Calculations on AgC6F5 [Cmcm] (+1.12% shear strain between [001] and [100]) with evGW@r²SCAN yield a computed band gap of 5.86 eV.
With SCAN, we obtain for Sr₂AgO₂I [R-3m, #166] a computed band gap of 3.17 eV.